DFT results

With r2SCAN + harmonic transition-state theory, we obtain for an ordinary germanium-germanium bond near the boundary between nitridated GeO<sub>2</sub> and the Ge(001) surface (1.1 Å into the Ge from interface 2, total charge 0, reaction: among the atoms of Ge-Ge + HF, a step that breaks Ge-Ge and F-H and forms Ge-H, Ge-H and Ge-F) (remark: one path at one site in one model; a more direct path may be much lower; only H's modes are counted; no tunnelling; not checked against measurements) a kinetic isotope effect on the forward rate, hydrogen over deuterium (at 125 °C) of 3.4, a kinetic isotope effect on the forward rate, hydrogen over deuterium (at 400 °C) of 2.1, a kinetic isotope effect on the reverse rate, hydrogen over deuterium (at 125 °C) of 1.7 and a kinetic isotope effect on the reverse rate, hydrogen over deuterium (at 400 °C) of 1.5. With r2SCAN + harmonic transition-state theory, we obtain for Si dangling bond with two Si and one O back bonds near the interface of Si(001) with a HfO<sub>2</sub>/SiO<sub>2</sub> stack (0.5 Å into the Si from interface 4, the lower (001) face of Si against SiO2, total charge 0, reaction: Si• + H2O → Si-OH + H) (remark: one path at one site in one model; the released atom ends up bonded, not free; only H's modes are counted; no tunnelling; not checked against measurements) a kinetic isotope effect on the forward rate, hydrogen over deuterium (at 125 °C) of 6.9, a kinetic isotope effect on the forward rate, hydrogen over deuterium (at 400 °C) of 3.2, a kinetic isotope effect on the reverse rate, hydrogen over deuterium (at 125 °C) of 3.0 and a kinetic isotope effect on the reverse rate, hydrogen over deuterium (at 400 °C) of 2.0.